DFT results

[r2SCAN] PdScSi2 (Cmcm, #63): Sc 3d orbital occupancy per atom = 1.9, centroid of the occupied Sc 3d PDOS (EF = 0) = -2.09 eV, Pd 4d orbital occupancy per atom = 9.2, centroid of the occupied Pd 4d PDOS (EF = 0) = -4.49 eV, Si 3p orbital occupancy per atom = 3.0, centroid of the occupied Si 3p PDOS (EF = 0) = -4.03 eV
[r2SCAN] Y5Rh4Ga (P4/mmm): Ga 4p orbital occupancy per atom = 2.2, centroid of the occupied Ga 4p PDOS (EF = 0) = -2.04 eV